DFT results

Within DFT (LDA), Fe6SnGe (P4/mmm) is found to have an enthalpy of formation of 0.0 eV/atom.
ZrSiC2 (P3m1) was studied in r²SCAN0, where its calculated band-gap energy equals 2.3 eV.
SnPbBe₂SeTe₃ (#6) was studied in SevenNet-l3i5 (machine-learned potential) (remark: without LO-TO splitting), where its highest optical phonon frequency at Γ equals 458 cm^-1.
CaSnSe₂ (#123) was studied in PET-OMAD-S (machine-learned potential), where its largest normal-mode wavenumber at the simulation cell's Brillouin-zone center equals 179.4 cm^-1 and its energy relative to the composition-weighted average of SnSe and CaSe in their Fm3̄m forms equals 0.457 meV/atom.
BaCa3Ag4Sn4 (C2) was studied in BLYP, where its density of electronic states g(E) within roughly 0.4 eV on either side of the Fermi level equals 0.332 states/eV per atom.
Within DFT (PBEsol), Pb₃HgS₂Te₂ (#156) (remark: without LO-TO splitting) is found to have a highest optical phonon frequency at Γ of 221 cm^-1.
Ta2Ru3IrAl2 (P4mm) was studied in BEEF-vdW, where its mean atomic volume equals 15 Å3/atom.
Within DFT (r2SCAN), YGa₃ (#221) (keeping the YAl₃ lattice) is found to have an average nearest-neighbor distance of 2.998 Å and a Ga-site bond length averaged over the 12 nearest neighbours of 2.998 Å.
Within r²SCAN0, In2Ga2AsP3 (R3m) (at 0.5 GPa) is found to have a calculated minimum direct energy gap of 1.648 eV.
ordered Ti₁.₅Hf₀.₅Cu (#123) was studied in DFT (PBEsol), where its enthalpy of formation equals 0.0 eV/atom.
Ga₃AlAs₂Sb₂ (#160) (+1% [11̄00] uniaxial strain) was studied in GAM, where its mean atomic volume equals 28 Å3/atom.
Within SevenNet-0 (machine-learned potential), NaCuHgSnSe₄ (#82) ((110) in-plane biaxial strain of -1.2%) is found to have a total energy per atom referenced to zero strain of 1.259 meV/atom and an average in-plane normal stress (+ tensile, − compressive) of -0.564 GPa.